A (001) slab of Cr2TiS4 in C2/m (thickness t = 15.8 Å) was studied in MACE-MPA-0 (machine-learned potential), where its surface energy equals 0.29 J/m².
Within DFT-PBEsol, the (11-20) surface of InAlS3 in R3c (9.5 Å film) (remark: doubtful: it includes the strain energy of another functional's geometry) is found to have a surface energy of 0.54 J/m².